Simulation summary

scalar-relativistic CCSD(T) run on isolated system of one neutral nitrogen atom and one neutral niobium atom, lowest electronic state found, relative to the separate atoms (remark: not checked against measurements) finished: interaction energy at a separation of 0.3 Å = 2351.6 eV, interaction energy at a separation of 0.35 Å = 1600.0 eV, interaction energy at a separation of 0.4 Å = 1124.7 eV, interaction energy at a separation of 0.45 Å = 815.1 eV, interaction energy at a separation of 0.5 Å = 605.9 eV, interaction energy at a separation of 0.6 Å = 348.5 eV
LAK on r2SCAN geometries run on amorphous indium gallium oxide with an atomic In:Ga ratio of 3:1, In atom (bonded to 7 O at 2.03 to 2.64 Å), defect-free, quenched sample 2 (remark: such values missed their lab check, which had only other elements; a learned potential made the glass) finished: ¹¹⁵In quadrupole coupling C_Q (eQV_zz/h) = -294 MHz
HSE06 on r2SCAN geometries run on amorphous In-Ga-Zn oxide (In:Ga:Zn = 1:1:2), O atom (bonded to 2 In and 1 Zn; 3.61 Å from the defect) at an O vacancy (charge 0; the missing O was bonded to 1 Ga and 2 Zn; nearest metals Ga at 1.5 Å, Zn at 1.6 Å, Zn at 1.7 Å, Zn at 3.2 Å and Ga at 3.3 Å) (remark: such values missed their lab check; a learned potential made the glass) finished: ¹⁷O QCC (C_Q) = 5.51 MHz
r2SCAN+rVV10 run on a 3-atom Fe cluster on W(110), lowest flat-lying form finished: shortest Fe-Fe bond length in the cluster = 2.56 Å, nearest-neighbour distance to surface W = 2.40 Å, overall charge state of the cluster from Bader charge analysis = -0.01 e, net Hirshfeld spin moment of the cluster = 9.2 μ_B, cluster–substrate binding energy excluding the relaxation of the detached cluster (positive = bound) = 10.36 eV
HSE06 ΔSCF on r2SCAN+rVV10 geometries run on amorphous Al2O3 surface at a coverage of 7.2 F atoms per nm², Co atom (bonded to 7 C) of intact adsorbed CoCp(CO)2, coverage 0.90 per nm² (remark: not checked against measurements; one small patch, and a learned potential made the glass; the surface is metastable, as it has a lower form; a bond of the surface opens; less sure for a transition metal in a compound) finished: core-level Co 2p3/2 binding-energy shift (relative to Co bonded to 7 C in gaseous CoCp(CO)2) = 0.83 eV
RPBE-D3//r2SCAN+rVV10 run on CH4 on free-standing graphene, coverage 0.77 per nm², intact finished: binding energy to the surface (negative if bound) = -0.14 eV
LAK on r2SCAN geometries run on non-crystalline InGaZnO4, Ga atom (bonded to 4 O; 3.56 Å from the defect) at interstitial H (charge -1; as H on metal; nearest metals Zn at 1.7 Å, Zn at 1.7 Å, In at 2.6 Å, Ga at 3.3 Å and Zn at 3.3 Å) (remark: such values missed their lab check; a learned potential made the glass; usually not the lowest form at this charge) finished: ⁷¹Ga quadrupole coupling constant (C_Q) = 19.7 MHz
ωB97X-D3(BJ) run on gaseous RuF2⁻, quartet, anion of: ruthenium difluoride finished: harmonic frequency 1 of 4 (lowest to highest) = 139 1/cm, harmonic frequency 2 of 4 (lowest to highest) = 141 1/cm, harmonic frequency 3 of 4 (lowest to highest) = 481 1/cm, harmonic frequency 4 of 4 (lowest to highest) = 553 1/cm
r2SCAN+rVV10 run on Ag_S in free-standing monolayer 2H-WS2 (remark: not checked against measurements) finished: formation energy when neutral (from fcc Ag and α-S) = 3.91 eV
TASK run on near-interface oxygen vacancy in a-Al2O3/a-InGa3Zn2O8, 4.9 Å into the amorphous InGa3Zn2O8 from interface 1, at a site bonded to 1 Ga + 1 In + 1 Zn (remark: one site in one model; a metastable level in HSE06; the glass itself may hold the carrier; a lower structure may be missing; the same calculation in HSE06 missed its lab check) finished: trap energy E_T − E_V for the +2/+1 transition, with respect to the a-InGa3Zn2O8 valence band = 2.07 eV
PBEsol on r2SCAN geometries run on borosilicate glass with four B for every 15 Si, containing one interstitial In atom, mean over cells' lowest sites (remark: not checked against measurements; the glass is a bond-switching model) finished: transition level ε(+1/0) measured from the VBM = 4.42 eV
DD-RSH-CAM run on rutile SnO2, Co_Sn center (remark: this method missed its lab check on levels) finished: zero-phonon line for electron capture in charge state 0 = 2.13 eV, Franck–Condon shift for electron capture at charge 0 = 1.33 eV, mean phonon energy of the q → q − 1 electron-capture transition with q = 0 = 50 meV, lower-bound Huang-Rhys factor for capture of an electron by the defect with charge 0 = 26.6, classical barrier for nonradiative electron capture in the 0 charge state = 0.12 eV, PL peak position for radiative electron capture by the 0 charge state = 0.79 eV
B2GP-PLYP-D3(BJ)//ωB97X-D3(BJ) run on dissociative electron attachment to gas-phase TaO(NH2)3 producing TaO(NH2)2⁻ and NH2 (remark: not checked against measurements) finished: thermochemical threshold at 0 K = 3.66 eV
r2SCAN-D4//ωB97X-D3(BJ) run on the gas-phase ion-pair formation e⁻ + SiMe2(NCO) → SiMe2⁺ + NCO⁻ + e⁻ (remark: not checked against measurements) finished: thermochemical threshold at 0 K = 8.43 eV
B3LYP-D4/C-PCM with no outer waters run on aqueous [Co(NO3)(H2O)5]²⁺, octahedral, singlet, ligand bound by 1 O; ligand, in any protonation state: nitrate finished: bond distance R(Co–O) to the ligand = 1.900 Å, d_min(Co–OH2) = 1.906 Å, largest Co–O_w bond distance = 1.925 Å
transition-state theory on optB88-vdW//r2SCAN+rVV10 run on bare Mo(110), MoO2Cl2 adsorbed on a full inhibitor layer of thiophene (bound by thiophene → C4H4S*; 2.6 per nm²), 1.54 nm² cell, gas at 10 Pa (remark: not checked against measurements; with estimated vibrations) finished: log₁₀ of the equilibrium fractional surface coverage of the undissociated molecule at 400 °C, reactions excluded = -0.1
B2GP-PLYP-D3(BJ)//ωB97X-D3(BJ) run on gas-phase dissociative electron attachment e⁻ + SiH2(OtBu) → SiH2 + OtBu⁻ (remark: not checked against measurements) finished: thermochemical threshold at 0 K = 2.06 eV
r2SCAN-D4/SMD//B3LYP-D4 run on the aqueous cleavage of the Si-O bond of Si(CH3)(OH)2-OSi(OH)3 (a cluster model of a low-k organosilicate) by HF with H3O⁺, 3 further explicit waters, etchant at 1 mol/L, its parts already together, associative path (remark: this method missed its lab check) finished: fourth transition-state free energy with respect to infinitely separated reactants (silicon–oxygen bond cleavage, 25 °C) = 44.6 kJ/mol, Gibbs free energy of the product complex relative to the separated reactants at 25 °C = 6.2 kJ/mol
LDA run on polar orthorhombic HfO2 with Si substituting for 6.25% of the cations, (111) film at 0% biaxial strain, one quasi-random Hf30Si2O64 cell, lowest unconstrained path found for polarization reversal in 32 formula units (remark: not checked against measurements) finished: ferroelectric switching barrier = 29.2 meV per formula unit
r2SCAN run on (312) twin boundary of NiSi with the MnP structure (remark: not checked against measurements; a lower structure may exist) finished: excess energy of the grain boundary per unit area = 1.097 J/m2, excess volume per unit interface area = 0.09 Å
r2SCAN+rVV10 run on fluorosilicate glass (SiOF) with 7% F (modelled as Si36F8O68), reaction Si-F + H2O → Si-OH + HF of one molecule with one Si-F bond, at one 1.58 Å bond picked as typical, with the attacked Si bonded to F at 1.58, O at 1.60, O at 1.60 and O at 1.63 Å, and the leaving F to 1 Si, in the product (remark: the glass is a bond-switching model) finished: separation between the Si under attack and the incoming molecule's O = 1.61 Å
rev-vdW-DF2 on r2SCAN+rVV10 geometries run on B- and P-doped silica glass with B:P:Si = 3:2:14 (simulated as Si28B6P4O75), one HF molecule, at one cell's lowest site, centred 2.1 Å from the nearest atom of the undisturbed glass, closest contact H to O 1.39 Å (remark: not checked against measurements; the glass is a bond-switching model; for the intact gas, which may also react with the glass) finished: binding energy of the dissolved species in the host (free gas as zero, negative if bound) = -0.54 eV
PBEsol ΔSCF on r2SCAN+rVV10 geometries run on uncovered (111) face of iridium, Ga atom (in C2H6Ga; bonded to 2 C, and to 3 Ir of the surface) of the adsorbed product of the step GaMe3 → GaMe2* + Me*, coverage 0.98 per nm² (remark: not checked against measurements; the product may have lower forms) finished: core-level Ga 2p3/2 binding-energy shift (relative to Ga bonded to 3 C in gaseous GaMe3, after adding the adsorbate-free surface's work function) = -1.54 eV
PBEsol (partly with r2SCAN force constants) + T-matrix and Boltzmann transport run on wurtzite ZnO (P63mc), Cd_Zn center, neutral, 1e20 defects/cm³ (remark: the same calculation in r2SCAN missed its lab check) finished: avg. phonon-defect scattering rate (ΔM only, f = 1.5 THz) = 0.76 ns⁻¹, avg. phonon-defect scattering rate (ΔM only, f = 2 THz) = 4.1 ns⁻¹, avg. phonon-defect scattering rate (ΔM only, f = 3 THz) = 18 ns⁻¹, avg. phonon-defect scattering rate (ΔM only, f = 4 THz) = 13 ns⁻¹
optB88-vdW//rev-vdW-DF2 run on Rh(111) with adsorbed BO (remark: the same calculation in rev-vdW-DF2 missed its lab check) finished: formation energy relative to BH3(g), H2O(g) and H2(g) = -2.11 eV
HSE06 run on Bi atom adsorbed on the surface of a freestanding 1T-PtSe2 monolayer (remark: such sites, shapes and spins missed their lab check) finished: height of the Bi atom above the outermost atomic plane (q = 0) = 1.40 Å, Bader net charge on bismuth in charge state 0 = 0.68 e, net spin polarization N_↑ − N_↓ in the -1 charge state = 0.0 μ_B, separation between the Bi atom and its closest neighbour, Se, for q = -1 = 2.56 Å, Bader net charge on bismuth in charge state -1 = 0.80 e
HSE06 run on monoclinic ZrHfO4 (Pc), interstitial Co (Co_i) diffusion, an ordered alloy, path: the lowest for long-range travel along one line, charge 0 (remark: a rival form or path lies close; not checked against measurements) finished: migration volume (positive if pressure raises the barrier) = 5.7 Å3
HSE06 (partly with r2SCAN force constants) + T-matrix and Boltzmann transport run on zinc-blende GaP (F-43m), Mo_Ga center, charge +1, 2 unpaired electrons, no free-carrier scattering, 1e20 defects/cm³ (remark: the same calculation in r2SCAN missed its lab check on dopants that give free carriers; the defect's scattering is probably a little low; leaves out scattering by the defect's spin or reorientation; from a small supercell, whose images affect the defect strongly) finished: relative decrease in lattice thermal conductivity κ_L at room temperature = 43 %, additional thermal resistivity at room temperature = 6.5 m K/kW
HSE06 on r2SCAN+rVV10 geometries run on R-type BN homobilayer with Ab Bc stacking, at +1% biaxial strain, sites lettered from the bottom, anions in capitals (remark: not checked against measurements) finished: computed bandgap = 5.8 eV
RPBE//r2SCAN+rVV10 run on (2×1)-reconstructed Si(100) carrying one H on every dimer atom and 5.1 adsorbed HF/nm², reaction HF(g) → HF(surface, split or whole), 1.18 nm² cell (remark: r2SCAN+rVV10 missed its lab check on metals; a rebuilt layer, which a real surface needn't reach) finished: mean energy of reaction for building up this coverage from zero = -1.01 eV, coverage-averaged reaction energy, 3.4 nm⁻² → this coverage = -1.22 eV
rev-vdW-DF2//r2SCAN+rVV10 run on β-Si3N4(0001) surface with OH and NH densities of 6.0 and 6.0 nm⁻², respectively, HfCl4 adsorbed, 1.50 nm² cell (remark: not checked against measurements; includes a surface proton's move; the slab has a lower form) finished: molecular adsorption energy, E(surface + molecule) − E(surface) − E(molecule) = -1.25 eV
r2SCAN + dilute-defect thermodynamics run on orthorhombic HfSi (Pnma), Si_i center, in an open site, not as a dumbbell, lowest such form found (remark: not checked against measurements) finished: effective formation energy at 300 °C in the stoichiometric crystal = 4.86 eV, effective formation energy at 300 °C with 0.2 at.% excess Hf = 7.12 eV, effective formation energy at 300 °C with 0.2 at.% excess Si = 3.13 eV